First-principles data

Within r2SCAN + T-matrix and Boltzmann transport, Pt at the Al position in wurtzite aluminium nitride (q = +1, S = 2/2, without phonon–carrier scattering, n_def = 1×10²⁰ cm⁻³) (remark: this method missed its lab check on dopants that give free carriers; the defect's scattering is probably a little low; leaves out scattering by the defect's spin or reorientation) is found to have a lattice thermal conductivity at 300 K (perpendicular to c) of 104 W/(m K) and a lattice thermal conductivity at 300 K (along c) of 113 W/(m K).

Within HSE06 (partly with r2SCAN force constants) + T-matrix and Boltzmann transport, a substitutional Te impurity in carbon (Fd3̄m) (q = +1, 1 unpaired spin, without phonon-carrier scattering) (remark: the same calculation in r2SCAN missed its lab check on dopants that give free carriers; leaves out scattering by the defect's spin or reorientation; rough, as it's largely extrapolated to long waves; from a small supercell, whose images affect the defect strongly) is found to have a lattice thermal conductivity at 300 K (1e21 defects/cm³) of 70.8 W/(m K).

Cl at the P position in ZB indium monophosphide (charge state 0, off-center Cl resembling a vacancy-interstitial pair, defect density 1e20 cm⁻³) was studied in HSE06 (partly with r2SCAN force constants) + T-matrix and Boltzmann transport (remark: the same calculation in r2SCAN missed its lab check; rough, as an atom is too loosely held to be harmonic), where its lattice thermal conductivity at 300 K (with only the defect's mass change) equals 71.4 W/(m K) and its lattice thermal conductivity at 300 K (with only the defect's force-constant change) equals 14.1 W/(m K).

Si at the Zn position in zinc blende ZnTe (neutral, Si relaxed off-center, resembling a vacancy-interstitial pair) was studied in r2SCAN + T-matrix and Boltzmann transport (remark: this method missed its lab check), where its lattice thermal conductivity at 300 K (1e17 defects/cm³) equals 18.1 W/(m K), its lattice thermal conductivity at 300 K (1e18 defects/cm³) equals 17.9 W/(m K), its lattice thermal conductivity at 300 K (1e19 defects/cm³) equals 16.4 W/(m K), its lattice thermal conductivity at 300 K (1e20 defects/cm³) equals 10.1 W/(m K) and its lattice thermal conductivity at 300 K (1e21 defects/cm³) equals 3.80 W/(m K).

Within r2SCAN + T-matrix and Boltzmann transport, Ba on Si's site in diamond cubic Si (Fd-3m) (charge +1, 1 unpaired electron, Ba relaxed off the site, no free-carrier scattering, 1e20 defects/cm³) (remark: this method missed its lab check on dopants that give free carriers; leaves out scattering by the defect's spin or reorientation; rough, as an atom is too loosely held to be harmonic) is found to have a lattice thermal conductivity at 300 K (with only the defect's mass change) of 70.3 W/(m K) and a lattice thermal conductivity at 300 K (with only the defect's force-constant change) of 41.6 W/(m K).

Ti at the Ga position in IGZO (R3m) (ordered model, q = +1, n_def = 1×10²⁰ cm⁻³, without phonon-carrier scattering) was studied in PBEsol (partly with r2SCAN force constants) + T-matrix and Boltzmann transport (remark: the same calculation in r2SCAN missed its lab check on dopants that give free carriers; the defect's scattering is probably a little low; the real, disordered material conducts heat much less well), where its lattice thermal conductivity at 300 K (along c) equals 16.4 W/(m K).

Ba at the Zn position in wurtzite zinc monoxide (P6₃mc) (isotropic average, with 1e20 neutral defects per cm³) was studied in HSE06 (partly with r2SCAN force constants) + T-matrix and Boltzmann transport (remark: the same calculation in r2SCAN missed its lab check; may not be converged in the phonon mesh), where its lattice thermal conductivity at 300 K (free paths limited by boundaries to 20 nm) equals 8.89 W/(m K), its lattice thermal conductivity at 300 K (free paths limited by boundaries to 100 nm) equals 14.9 W/(m K) and its lattice thermal conductivity at 300 K (free paths limited by boundaries to 1000 nm) equals 20.7 W/(m K).

Cu at the Hf position in monoclinic hafnium(IV) oxide (P2₁/c) (-2 charge state with 1 unpaired electron, Cu relaxed away from the lattice site, without free-carrier scattering, 1e20 defects per cm³, orientationally averaged) was studied in r2SCAN + T-matrix and Boltzmann transport (remark: this method missed its lab check on dopants that give free carriers; the defect's scattering is probably a little low; leaves out scattering by the defect's spin or reorientation; the host's anharmonic force constants fit less well than usual), where its lattice thermal conductivity at 300 K (with only the defect's force-constant change) equals 9.85 W/(m K).

Hf at the Al position in aluminium antimonide (F4̄3m) (+1 charge state, 1 × 10²⁰ defects per cm³, excluding phonon scattering by free carriers) was studied in r2SCAN + T-matrix and Boltzmann transport (remark: this method missed its lab check on dopants that give free carriers; the defect's scattering is probably a little low), where its lattice thermal conductivity at 300 K (free paths limited by boundaries to 20 nm) equals 4.22 W/(m K), its lattice thermal conductivity at 300 K (free paths limited by boundaries to 100 nm) equals 8.17 W/(m K) and its lattice thermal conductivity at 300 K (free paths limited by boundaries to 1000 nm) equals 13.3 W/(m K).

Within PBEsol (partly with r2SCAN force constants) + T-matrix and Boltzmann transport, Ta at the C position in 4H-carborundum (polytype 4H, site C(k), defect charge +3, Ta off-site after relaxation, similar to interstitial + adjacent vacancy, free-carrier scattering excluded, 1E20 defects/cm3) (remark: the same calculation in r2SCAN missed its lab check on dopants that give free carriers; the defect's scattering is probably a little low; from a small supercell, whose images affect the defect strongly) is found to have a lattice thermal conductivity at 300 K (perpendicular to c) of 88.5 W/(m K) and a lattice thermal conductivity at 300 K (along c) of 84.9 W/(m K).

Within r2SCAN + T-matrix and Boltzmann transport, As at the O position in corundum-type gallium sesquioxide (charge state +5, off-site As (interstitial–vacancy-like), free-carrier scattering neglected, defect concentration 1×10²⁰ cm⁻³, directionally averaged) (remark: this method missed its lab check on dopants that give free carriers; the defect's scattering is probably a little low; rough, as a distortion around the defect is nearly unstable) is found to have a lattice thermal conductivity at 300 K (free paths limited by boundaries to 20 nm) of 4.30 W/(m K), a lattice thermal conductivity at 300 K (free paths limited by boundaries to 100 nm) of 5.59 W/(m K) and a lattice thermal conductivity at 300 K (free paths limited by boundaries to 1000 nm) of 7.25 W/(m K).

B on Se's site in zinc-blende ZnSe (F-43m) (charge -1, 2 unpaired electrons, no free-carrier scattering, 1e20 defects/cm³) was studied in HSE06 (partly with r2SCAN force constants) + T-matrix and Boltzmann transport (remark: the same calculation in r2SCAN missed its lab check on dopants that give free carriers; leaves out scattering by the defect's spin or reorientation; from a small supercell, whose images affect the defect strongly), where its lattice thermal conductivity at 300 K (with only the defect's mass change) equals 15.9 W/(m K).

La at the B position in c-boron nitride (q = +2, without phonon-carrier scattering) was studied in HSE06 (partly with r2SCAN force constants) + T-matrix and Boltzmann transport (remark: the same calculation in r2SCAN missed its lab check on dopants that give free carriers; the defect's scattering is probably a little low; from a small supercell, whose images affect the defect strongly), where its lattice thermal conductivity at 300 K (1e17 defects/cm³) equals 896 W/(m K), its lattice thermal conductivity at 300 K (1e18 defects/cm³) equals 845 W/(m K), its lattice thermal conductivity at 300 K (1e19 defects/cm³) equals 644 W/(m K) and its lattice thermal conductivity at 300 K (1e20 defects/cm³) equals 261 W/(m K).

Within HSE06 (partly with r2SCAN force constants) + T-matrix and Boltzmann transport, H at the P position in cubic boron monophosphide (charge state -1, 1 unpaired electron, off-center H, free-carrier scattering neglected) (remark: the same calculation in r2SCAN missed its lab check on dopants that give free carriers; leaves out scattering by the defect's spin or reorientation; from a small supercell, whose images affect the defect strongly) is found to have a lattice thermal conductivity at 300 K (1e17 defects/cm³) of 533 W/(m K), a lattice thermal conductivity at 300 K (1e18 defects/cm³) of 510 W/(m K), a lattice thermal conductivity at 300 K (1e19 defects/cm³) of 382 W/(m K) and a lattice thermal conductivity at 300 K (1e20 defects/cm³) of 166 W/(m K).

Within r2SCAN + T-matrix and Boltzmann transport, a Zn interstitial in B1 magnesium monoxide (with 1 × 10²⁰ cm⁻³ of charge-neutral defects) (remark: this method missed its lab check) is found to have a lattice thermal conductivity at 300 K (free paths limited by boundaries to 20 nm) of 13.1 W/(m K), a lattice thermal conductivity at 300 K (free paths limited by boundaries to 100 nm) of 18.3 W/(m K) and a lattice thermal conductivity at 300 K (free paths limited by boundaries to 1000 nm) of 23.1 W/(m K).

Within HSE06 (partly with r2SCAN force constants) + T-matrix and Boltzmann transport, Cd on In's site in zinc-blende InAs (F-43m) (charge -1, no free-carrier scattering, 1e20 defects/cm³) (remark: the same calculation in r2SCAN missed its lab check on dopants that give free carriers) is found to have a lattice thermal conductivity at 300 K (with only the defect's mass change) of 27.2 W/(m K).